Calculated properties

formula & case & theory & remark & ΔG‡ component at 25 °C from the electronic energy in vacuum [kJ/mol] & implicit solvation term in ΔG‡ (25 °C) [kJ/mol] & zero-point correction to the Gibbs free energy barrier at 25 °C [kJ/mol] & thermal enthalpy contribution to the Gibbs free energy of activation at 25 °C [kJ/mol] & entropic component of the activation free energy (−TΔS, 25 °C) [kJ/mol] \\
\hline
the aqueous cleavage of the Si-O bond of Si(CH(CH3)2)(OH)2-OSiH3 (a cluster model of a low-k film or a silane's monolayer) by water (helped by H3PO4) & 3 further explicit waters, etchant at 1 mol/L, associative path & ωB97M-V/SMD//B3LYP-D4 & this method missed its lab check & 34.8 & -8.2 & 9.7 & -6.0 & 70.0 \\